Computed values

At the r²SCAN level, a H–Be defect pair (Hᵢ–Be_Ga) in CuAu-I ordered InGaAs₂ (In and Ga in alternate (001) planes (the real alloy is mostly random), charge 0) (remark: such values missed their lab check, which had only other elements; one k-point can split like atoms by about 0.3 eV) shows an initial-state Ga 2p core-level binding energy shift relative to the pristine crystal for an atom 3.9 Å from the defect center of -0.04 eV, a ΔEB(In 3d) relative to the perfect crystal (initial state, mean of 2 atoms 4.0 Å from the defect centre) of 0.05 eV, an initial-state Ga 2p core-level binding energy shift relative to the pristine crystal for an atom 4.1 Å from the defect center of 0.03 eV, an initial-state In 3d core-level binding energy shift relative to the pristine crystal for an atom 4.2 Å from the defect center of 0.01 eV, a ΔEB(In 3d) relative to the perfect crystal (initial state, mean of 2 atoms 4.5 Å from the defect centre) of -0.03 eV and an initial-state Ga 2p core-level binding energy shift relative to the pristine crystal for an atom 4.5 Å from the defect center of -0.08 eV.

According to r²SCAN, a Mg–Al defect pair (Mg_Ga–Al_Ga) in monoclinic gallium(III) oxide (charge -1, on the Ga site with 6 O at 1.94 to 2.08 Å) (remark: such values missed their lab check, which had only other elements) has an initial-state Ga 2p core-level binding energy shift relative to the pristine crystal for an atom 2.7 Å from the defect center of -0.42 eV, an initial-state Ga 2p core-level binding energy shift relative to the pristine crystal for an atom 2.9 Å from the defect center of -0.49 eV, an initial-state Ga 2p core-level binding energy shift relative to the pristine crystal for an atom 4.0 Å from the defect center of -0.27 eV, a gallium 2p initial-state core-level shift (CLS) in binding energy with respect to the pristine crystal, for the one atom with the lower value among 2 inequivalent types 4.5 Å from the center of the defect of -0.47 eV and an initial-state Ga 2p core-level binding energy shift relative to the pristine crystal for an atom 4.5 Å from the defect center (higher value of 2 inequivalent site types at that distance) of -0.24 eV.

At the r²SCAN level, a Mg–Ge defect pair (Mg_Ga–Ge_Ga) in wurtzite gallium nitride (charge 0) (remark: such values missed their lab check, which had only other elements) shows an initial-state Ga 2p core-level binding energy shift relative to the pristine crystal for an atom 4.8 Å from the defect center of -0.22 eV.